Computed values

Compound	Space group	Theory	Remark	ω_max(Γ) [1/cm]
CuAsO2	P-1	r2SCAN+D3(BJ)	without LO-TO splitting	759
HfMoNiTi	P4mm, no. 99	DFT (PBEsol)	without LO-TO splitting	277
VSi2O6	C2/c	CHGNet 0.3.0 (machine-learned potential)	without LO-TO splitting	969
Ni2W	P6/mmm, no. 191	r2SCAN meta-GGA	without LO-TO splitting	324
FeGa4Rh5	P4/mmm, no. 123	PET-OMat-S (machine-learned potential)	without LO-TO splitting	244
MoCr3Rh4	I4/mmm	SevenNet-l3i5 (machine-learned potential)	not the ground state; without LO-TO splitting	266
IrPTe	P2_1/c, no. 14	DFT (PBEsol)	without LO-TO splitting	434
AgCaGe2	P2_1/m, no. 11	PET-OMat-S (machine-learned potential)	without LO-TO splitting	227
MgLaPt	P4/nmm	DFT (PBEsol)	without LO-TO splitting	293
CFeGe2MnSc2	Cm, no. 8	PET-OMat-S (machine-learned potential)	without LO-TO splitting	849
Rh3SbZn2	P-3m1, no. 164	DFT (PBEsol)	without LO-TO splitting	205
La2PPd6	R-3m, no. 166	MACE-MPA-0 (machine-learned potential)	without LO-TO splitting	324
BiInN2Ti4	P-6m2, no. 187	DFT (PBEsol)	without LO-TO splitting	592
Ca2YAu2AgIn3	Amm2	DFT (PBEsol)	without LO-TO splitting	187
AuMgSb	F-43m, no. 216	DFT (PBEsol)	without LO-TO splitting	197
Ag4InSc5	P4/mmm, no. 123	PET-OMAD-S (machine-learned potential)	without LO-TO splitting	216
LaNi2GeN	Cmcm	DFT (PBEsol)	without LO-TO splitting	573
Sr6Zn5Al	Cmmm	PET-OMAD-S (machine-learned potential)	without LO-TO splitting	178
Co2Pt3Cu	P4/mmm	SevenNet-l3i5 (machine-learned potential)	without LO-TO splitting	271
Al4Cu2Ir2Ru	I-4m2, no. 119	SevenNet-0 (machine-learned potential)	without LO-TO splitting	355
In5NP4	R3m	PET-MAD-S 1.6+D3(BJ) (machine-learned potential)	without LO-TO splitting	530
CuGa5Pd6	P2/m, no. 10	DFT (PBEsol)	without LO-TO splitting	238
Ag7Al	I4/mmm, no. 139	PET-OMat-S (machine-learned potential)	without LO-TO splitting	183
CuIn3Sr	I4mm, no. 107	MACE-MPA-0 (machine-learned potential)	without LO-TO splitting	180
Ti2Pt3Zn2	R-3m	SevenNet-0 (machine-learned potential)	without LO-TO splitting	198
La5RuSe4	I4/m, no. 87	PET-OMAD-S (machine-learned potential)	without LO-TO splitting	162
Hf2Sn	I4/mcm, no. 140	DFT (PBEsol)	without LO-TO splitting	260
Pt3RhRu4	P4mm, no. 99	PET-OMAD-S (machine-learned potential)	without LO-TO splitting	246
Cl2HLa	R3m, no. 160	rVV10	without LO-TO splitting	1073
D022-Ni3Ti	-	MEAM (force field)	without LO-TO splitting	338
CoSiZr	P4/nmm, no. 129	DFT (PBEsol)	without LO-TO splitting	407
GaGePt2Y	P4/nmm, no. 129	SevenNet-l3i5 (machine-learned potential)	doubtful: it relaxed to a cell whose proportions differ from the given one's by over 8%; without LO-TO splitting	245